Computed values

At the PBEsol level, Mg substituting for In (site 3 of 5) in In5Al2P7 (P1) (1 in 10) shows a substitution energy of 0.3 eV. According to PET-OMat-S (machine-learned potential), a neutral vacant Mo site in V2MoMn intermetallic (P4/mmm) (32-atom cell, from the pure elements) has a defect formation energy of 2.7 eV. According to HSE06, SnHg3S4 (I-42m) (remark: doubtful: it includes the strain energy of another functional's geometry) has an energy of formation of -0.2 eV per atom. At the r2SCAN level, a (1 1 0) slab of ZrCd intermetallic (P4/nmm) (8.7 Å film) shows a surface energy of 1.4 J/m². At the r2SCAN+D3(BJ) level, As2 Se1 Te2 (R-3m) (remark: doubtful) shows a hole mass (harmonic mean over directions) of 0.249 m_e. According to vdW-DF2, a sheet of SnAsTe3 (R3m) (3 layers) has a density of states within about 0.2 eV of the Fermi level of 0.490 states/eV per atom. At the r2SCAN+D3(BJ) level, the (110) surface of Sr2SnO4 (Cmce) (5.2 Å film) shows an ionization potential of 4.6 eV. At the HSE06 level, Ga substituting for Cd (site 2 of 4) in Cd4Zn2S3Te3 (P3m1) (1 in 12) shows a computed widest gap near the Fermi level of 0.309 eV and a computed gap between filled and empty levels of 0.000 eV. According to HSE06, magnesium cadmium mercury sulfide (Mg3Cd2HgS6) (Cm) has a computed widest gap near the Fermi level of 2.554 eV and a computed gap between filled and empty levels of 2.554 eV. At the r2SCAN level, Co at the Ni position in Sc2Ni intermetallic (Fd-3m) (1 in 8) shows a computed gap between filled and empty levels of 0.000 eV. According to LDA, Cu at the Ag position (next to 5 Ag, 4 Au and 3 In) in Au2Ag3In2 intermetallic (C2/m) (1 in 12) (remark: doubtful: it includes the strain energy of another functional's geometry) has a substitution energy of 0.4 eV. At the r2SCAN+SOC level, a (1 1 0) slab of calcium tin sulfide (CaSn2S3) (I4/mmm) (11.4 Å film) (remark: doubtful: the reference from which the result counts may be unsound) shows a surface energy of 0.1 J/m². According to rVV10, TaFeTe2 (P3m1) has a net moment of 0.2 μB per atom. According to HISS, Ir at the Co position in cobalt distannide (I4/mcm) (1 in 8) has a density of states within about 0.4 eV of the Fermi level of 0.271 states/eV per atom. According to r2SCAN, Br1 O4 Sb2 Yb1 (P4/mmm) has a volume of 16 Å³ per atom. According to PBEsol, a neutral Zn interstitial in Zr4Zn2In5 (P2/m) (33-atom cell, from the pure elements) has a defect formation energy of 0.9 eV. At the PET-MAD-S 1.6 (machine-learned potential) level, Y5Cu4Ga intermetallic (P4/mmm) shows a bulk modulus of 68 GPa. According to OFR2, Au substituting for Ir (next to 8 Ir and 4 Ru) in RuIr3 (P4/mmm) (1 in 24) has a density of states within about 0.4 eV of the Fermi level of 0.943 states/eV per atom. According to GAM, the (001) surface of MnPd10 (C2/m) (17.7 Å film) has a density of states within about 0.2 eV of the Fermi level of 1.591 states/eV per atom, a spin polarisation near the Fermi level of -16.47 % and a largest spin moment on one atom of 4.082 μB. At the r2SCAN+D3(BJ) level, a sheet of Pt4S2Se3Te3 (Cm) (2 layers) shows a density of states within about 0.2 eV of the Fermi level of 0.236 states/eV per atom. According to SevenNet-l3i5+D3(BJ) (machine-learned potential), a neutral vacant In site (site 2 of 2) in Al3 As6 B1 In2 (Cm) (36-atom cell, from the pure elements) has a defect formation energy of 1.1 eV. According to r2SCAN+SOC, a (11-20) slab of strontium lanthanum silver germanide (SrLaAg2Ge2) (P-3m1) (9.1 Å film) has a work function of 3.6 eV. According to PBEsol, Si at the As position (site 2 of 6) in As6 In7 P1 (P1) (1 in 12) has a substitution energy of 1.4 eV. According to r2SCAN, Ba2Sr3Ca4 intermetallic (C2/m) has a lattice constant a of 18.08 Å, a lattice constant b of 5.880 Å, a lattice constant c of 9.343 Å, a density of 2.464 g/cm³, a mean distance to the nearest neighbour of 4.058 Å and a β of the conventional cell of 108.8 °.